Computed values

Formula  Space group  Method  Remark  Result
RhAu2Zn8  No. 12  r²SCAN  -  intraband plasma frequency 6.73 eV; rms Fermi velocity ⟨v_F²⟩^(1/2) 9.43 ×10⁵ m/s; ρλ 10.7 ×10⁻¹⁶ Ω m²; smallest principal plasma frequency 5.87 eV; highest plasma frequency ω_p in any direction 7.41 eV; resistivity × MFP along the best axis 9.12 ×10⁻¹⁶ Ω m²
V5AlC2  No. 71  r²SCAN  -  V 3d orbital occupancy per atom 3.9; occupied V 3d band center relative to the Fermi level -2.21 eV; Al 3p orbital occupancy per atom 2.5; occupied Al 3p band center relative to the Fermi level -2.91 eV; C 2p orbital occupancy per atom 3.4; occupied C 2p band center relative to the Fermi level -4.37 eV
C7H11ClN2OS  C2  r²SCAN+rVV10  -  V_zz(O) -16.5 ×10²¹ V/m²; asymmetry parameter η of the O EFG tensor 0.96; abs(C_Q) for O 10.2 MHz; highest NQR transition frequency for O 2.72 MHz; V_zz(S) -23.6 ×10²¹ V/m²; asymmetry parameter η of the S EFG tensor 0.83
YPtSi2  Immm  r²SCAN  metallic, and in good metals electrons carry most of the heat  bulk-to-shear modulus ratio 1.80; longitudinal sound velocity v_L 5.55 km/s; transverse sound velocity 3.14 km/s; mean sound velocity v_m 3.49 km/s; Debye temperature (Θ_D) 397 K; minimum phonon thermal conductivity 0.96 W/mK